Compound & Symmetry & System & Method & Result \\
\hline
RbLiGeF$_6$ & No. 149 & - & r2SCAN+D3(BJ) & enthalpy of formation -2.98 eV/atom \\
Sc$_2$PBi & No. 194 & external pressure of 1 GPa & vdW-DF3-opt1 & atomic volume 21.6 Å^3/atom \\